DFT-PBEsol run on hexagonal molybdenum phosphide, -1% biaxial strain in the (11-20) plane finished: density of states within about 0.2 eV of the Fermi level = 0.390 states/eV per atom, mean Fermi velocity = 6.226 10⁵ m/s, energy relative to the unstrained cell = 4.491 meV/atom, mean in-plane stress, positive in tension = -4.936 GPa
DFT (r2SCAN) run on Ti5Nb (Amm2, no. 38) finished: density of states within about 0.2 eV of the Fermi level = 1.183 states/eV per atom